Simulation summary

NbVInC (P-3m1, #164); PBEsol; density of states within about 0.2 eV of the Fermi level: 0.637 states/eV per atom; shear modulus (Hill average): 102.3 GPa; Young's modulus (Hill average): 254.1 GPa; elastic constant C11: 293.4 GPa; elastic constant C12: 71.46 GPa; elastic constant C13: 117.6 GPa
CoPtNi2Si4 (I4mm); HSE06; density of states within about 0.2 eV of the Fermi level: 0.190 states/eV per atom